Calculated properties

* gaseous AsH2(NEtMe)⁺, doublet, cation of: (ethylmethylamino)arsine: ωB97X-D3(BJ) (remark: the ion is at best metastable) Hirshfeld partial charge on arsenic 0.38 e, Hirshfeld net atomic charge of each hydrogen atom bonded only to the central arsenic atom 0.04 e, sum of Hirshfeld atomic charges over the ethylmethylamido ligand 0.55 e, As Hirshfeld spin population 0.13, Hirshfeld spin population on each terminal H atom bonded to the central As 0.03, sum of Hirshfeld atomic spin populations over the ethylmethylamido ligand 0.82
* gaseous AsFCl2, name: dichlorofluoroarsine: ωB97X-D3(BJ) Hirshfeld partial charge on arsenic 0.43 e, Hirshfeld partial charge on fluorine -0.19 e, Hirshfeld (stockholder) charge of each Cl atom -0.12 e
* gaseous As(OMe)3⁺, doublet, cation of: trimethoxyarsine: ωB97X-D3(BJ) Hirshfeld partial charge on arsenic 0.72 e, Hirshfeld charge on each methoxy ligand 0.09 e, As Hirshfeld spin population 0.43, Hirshfeld spin population of each OMe group 0.19
* gaseous AsO2Cl, name: chlorodioxoarsenic: ωB97X-D3(BJ) Hirshfeld partial charge on arsenic 0.68 e, Hirshfeld (stockholder) charge of each O atom -0.33 e, Hirshfeld partial charge on chlorine -0.01 e
* gaseous AsF2⁺, singlet, cation of: arsenic difluoride: ωB97X-D3(BJ) Hirshfeld partial charge on arsenic 1.09 e, Hirshfeld (stockholder) charge of each F atom -0.04 e
* gaseous As(OMe)2, name: dimethoxoarsenic: ωB97X-D3(BJ) Hirshfeld partial charge on arsenic 0.32 e, Hirshfeld charge on each methoxy ligand -0.16 e, As Hirshfeld spin population 0.81, Hirshfeld spin population of each OMe group 0.1
* gaseous AsOI⁻, doublet, anion of: iodooxoarsenic: ωB97X-D3(BJ) Hirshfeld partial charge on arsenic -0.05 e, Hirshfeld partial charge on oxygen -0.49 e, Hirshfeld partial charge on iodine -0.46 e, As Hirshfeld spin population 0.69, O Hirshfeld spin population 0.26, I Hirshfeld spin population 0.05
* gaseous AsMe2(NCO), name: (isocyanato)dimethylarsine: ωB97X-D3(BJ) Hirshfeld partial charge on arsenic 0.30 e, Hirshfeld charge on each CH3 ligand -0.03 e, Hirshfeld charge on the isocyanato ligand -0.24 e
* gaseous AsCl⁻, doublet, anion of: arsenic monochloride: ωB97X-D3(BJ) Hirshfeld partial charge on arsenic -0.62 e, Hirshfeld partial charge on chlorine -0.38 e, As Hirshfeld spin population 0.93, Cl Hirshfeld spin population 0.07
* gaseous AsMe⁻, doublet, anion of: methylarsenic: ωB97X-D3(BJ) Hirshfeld partial charge on arsenic -0.72 e, total Hirshfeld charge of the methyl group -0.28 e, As Hirshfeld spin population 0.92, CH3 spin population (Hirshfeld) 0.08
* gaseous AsCl2(NHMe)⁺, doublet, cation of: dichloro(methylamino)arsine: ωB97X-D3(BJ) (remark: the ion is at best metastable) Hirshfeld partial charge on arsenic 0.51 e, Hirshfeld (stockholder) charge of each Cl atom -0.01 e, Hirshfeld charge on the methylamido ligand 0.49 e, As Hirshfeld spin population 0.06, Hirshfeld spin population on each Cl atom 0.03, Hirshfeld spin population on the methylamido ligand 0.88
* gaseous As(SH)⁺, doublet, cation of: (sulfanyl)arsenic: ωB97X-D3(BJ) Hirshfeld partial charge on arsenic 0.64 e, Hirshfeld charge on the SH ligand 0.36 e, As Hirshfeld spin population 0.92, Hirshfeld spin population on the sulfanyl ligand 0.08
* gaseous AsOBr2, name: dibromooxoarsenic: ωB97X-D3(BJ) Hirshfeld partial charge on arsenic 0.42 e, Hirshfeld partial charge on oxygen -0.31 e, Hirshfeld (stockholder) charge of each Br atom -0.05 e, As Hirshfeld spin population 0.31, O Hirshfeld spin population 0.36, Hirshfeld spin population on each Br atom 0.17
* gaseous AsOF2⁻, singlet, anion of: difluorooxoarsenic: ωB97X-D3(BJ) Hirshfeld partial charge on arsenic 0.19 e, Hirshfeld partial charge on oxygen -0.55 e, Hirshfeld (stockholder) charge of each F atom -0.32 e
* gaseous AsCl2(NHtBu), name: (tert-butylamino)dichloroarsine: ωB97X-D3(BJ) Hirshfeld partial charge on arsenic 0.35 e, lowest Hirshfeld partial charge on any Cl atom -0.20 e, max. Hirshfeld charge on one Cl atom -0.14 e, Hirshfeld charge on the tert-butylamido ligand -0.01 e
* gaseous AsH(NH2), name: amidohydridoarsenic: ωB97X-D3(BJ) Hirshfeld partial charge on arsenic 0.08 e, Hirshfeld net atomic charge of the lone H substituent at the central As -0.03 e, net charge on the amido ligand from Hirshfeld population analysis -0.05 e, As Hirshfeld spin population 0.79, Hirshfeld Nα − Nβ for the terminal H on the central As 0.03, Hirshfeld spin population ρs(amido) 0.18
* gaseous As(OH), name: hydroxoarsenic: ωB97X-D3(BJ) Hirshfeld partial charge on arsenic 0.12 e, Hirshfeld charge on the hydroxyl group -0.12 e, As Hirshfeld spin population 1.80, spin population (Hirshfeld) of the hydroxido ligand 0.20
* gaseous AsH(tBu)⁻, singlet, anion of: (tert-butyl)hydridoarsenic: ωB97X-D3(BJ) Hirshfeld partial charge on arsenic -0.52 e, Hirshfeld net atomic charge of the lone H substituent at the central As -0.09 e, tBu group charge (Hirshfeld) -0.39 e
* gaseous As(SiH3)3⁻, doublet, anion of: tris(silyl)arsine: ωB97X-D3(BJ) Hirshfeld partial charge on arsenic -0.29 e, least positive Hirshfeld charge on one silyl ligand -0.39 e, most positive Hirshfeld charge on one silyl ligand -0.15 e, As Hirshfeld spin population 0.30, lowest Hirshfeld spin population on one silyl ligand 0.07, highest Hirshfeld spin population on one silyl ligand 0.57
* gaseous As(NH2)3⁺, doublet, cation of: triaminoarsine: ωB97X-D3(BJ) Hirshfeld partial charge on arsenic 0.60 e, sum of Hirshfeld atomic charges within each amido ligand 0.13 e, As Hirshfeld spin population 0.41, integrated Hirshfeld spin density on each amido ligand 0.20
* gaseous AsFBr2⁻, doublet, anion of: dibromofluoroarsine: ωB97X-D3(BJ) Hirshfeld partial charge on arsenic 0.17 e, Hirshfeld partial charge on fluorine -0.23 e, Hirshfeld (stockholder) charge of each Br atom -0.47 e, As Hirshfeld spin population 0.81, F Hirshfeld spin population 0.07, Hirshfeld spin population on each Br atom 0.06
* gaseous AsH2Cl⁻, doublet, anion of: chloroarsine: ωB97X-D3(BJ) Hirshfeld partial charge on arsenic -0.21 e, Hirshfeld (stockholder) charge of each H atom -0.06 e, Hirshfeld partial charge on chlorine -0.68 e, As Hirshfeld spin population 0.76, Hirshfeld spin population on each H atom 0.02, Cl Hirshfeld spin population 0.20
* gaseous As(vinyl)2⁻, singlet, anion of: divinylarsenic: ωB97X-D3(BJ) Hirshfeld partial charge on arsenic -0.27 e, Hirshfeld charge on each vinyl ligand -0.36 e
* gaseous AsClBr2⁺, doublet, cation of: dibromochloroarsine: ωB97X-D3(BJ) Hirshfeld partial charge on arsenic 0.50 e, Hirshfeld partial charge on chlorine 0.11 e, Hirshfeld (stockholder) charge of each Br atom 0.20 e, As Hirshfeld spin population 0.43, Cl Hirshfeld spin population 0.15, Hirshfeld spin population on each Br atom 0.21